Calculated properties

PBEsol predicts that the band of the rock of CH3 bonded to N (the 2nd highest in wavenumber of 3 such; 2 modes per cell) at the reacting site before the step O-Hf(C5H5)(NMe2)2* → O-HfH(C5H5)(NMe2)* + MeN=CH2 (earlier: HfCp(NMe2)3 binds at O-H and loses NMe2 as HNMe2) on α-cristobalite SiO2(101) with 4.9 single silanols per nm² (1.6 nm² cell) (remark: such values missed their lab check in r2SCAN+rVV10) has a harmonic wavenumber (intensity-weighted mean) of 1086 cm-1.

B2GP-PLYP-D3(BJ)//ωB97X-D3(BJ) predicts that the gas-phase DEA process e⁻ + Rh(OAc) → Rh + OAc⁻ (remark: not checked against measurements; a ground state's spin is unsure; an atom's spin-orbit lowering may be too small) has a thermochemical threshold energy at 0 K of 0.38 eV.

LDA on r2SCAN+rVV10 geometries gives H⁺ bound to O at the 180° (010) domain wall in orthorhombic Pca2_1 HfO2 (DW type: tetragonal pattern conserved with no polar-layer offset, charge: +1, defect position in nonpolar parent cell: (0.25, 0.25, 0.25), site: 4-fold O, DW area per defect: 53 Å², DW motion: O stays in its cation tetrahedron) (remark: not checked against measurements) a barrier for the same area of wall without the defect of 0.191 eV.

HSE06 on r2SCAN+rVV10 geometries predicts that Pbcn-phase HfO2 with In substituting 12.5% of the cations, compensated by O vacancies at 3.12% of O sites (fully relaxed Hf28In4O62 supercell, one special quasi-random structure) (remark: not checked against measurements) has an energy relative to the polar Pca21 phase of 12.4 meV per formula unit.

r2SCAN+rVV10 predicts that single Cu atom on freestanding 1T-PtSe2 monolayer with one Se vacancy in the top Se layer (adatom arriving from the upper side, at its relaxed position) (remark: this method missed its lab check) has a height above the sheet's mid-plane of 1.23 Å.

PBE0-D3(BJ)//ωB97X-D3(BJ) gives the gas-phase dissociative electron attachment e⁻ + SeH(NHMe) → Se(NHMe) + H⁻ (remark: not checked against measurements) a thermochemical threshold energy at 0 K of 2.07 eV.

r2SCAN+rVV10 predicts that a surface Cu atom (bonded to 9 Cu, and to In of the adsorbate; level with the adsorbate-free surface's top heavy atom; one of 3 alike) beside intact adsorbed InMe3 on bare Cu(111) (coverage 1.14 per nm²) (remark: at best metastable, as a reacted form is lower) has a shortest bond length Cu-Cu of 2.50 Å, a longest bond length Cu-Cu of 2.53 Å and a bond length Cu-In (to the adsorbate) of 2.82 Å.

PBE0-D3(BJ)//ωB97X-D3(BJ) predicts that the gas-phase dissociation RhCl → Rh + Cl (remark: not checked against measurements; a ground state's spin is unsure; an atom's spin-orbit lowering may be too small) has a bond dissociation energy at 0 K of 3.51 eV.

harmonic transition-state theory on r2SCAN+rVV10//rev-vdW-DF2 predicts that CCCC* → 2 C2* on the Si-terminated PtSi(011) surface (b < a < c) (remark: the same calculation in rev-vdW-DF2 missed its lab check on barriers) has a log10 of the forward rate constant in s⁻¹ (200 °C) of -22.0, a log10 of the forward rate constant in s⁻¹ (300 °C) of -15.9, a log10 of the forward rate constant in s⁻¹ (400 °C) of -11.7 and a log10 of the backward rate constant in s⁻¹ (300 °C, per site at unit coverages) of 2.4.

r2SCAN with HSE06 band edges gives Ru on Al's site in rhombohedral LaAlO3 (R-3c) a lowest stable charge of -1 e.

scalar-relativistic LDA gives an isolated pair of neutral H and Co atoms (lowest electronic state found, relative to the separate atoms) (remark: not checked against measurements) an interaction energy (0.6 Å apart) of 30.50 eV, an interaction energy (0.7 Å apart) of 16.20 eV, an interaction energy (0.8 Å apart) of 8.148 eV, an interaction energy (0.9 Å apart) of 3.417 eV, an interaction energy (1 Å apart) of 0.462 eV and an interaction energy (1.1 Å apart) of -1.313 eV.

HSE06 on r2SCAN+rVV10 geometries predicts that w-ZnO:Mg with Mg at 16.7% of cation sites ((0001) film, +2% biaxial strain, Zn40Mg8O48 SQS cell, homogeneous polarization switching via the h-BN-like structure) has a calculated band gap (at the transition state) of 3.3 eV.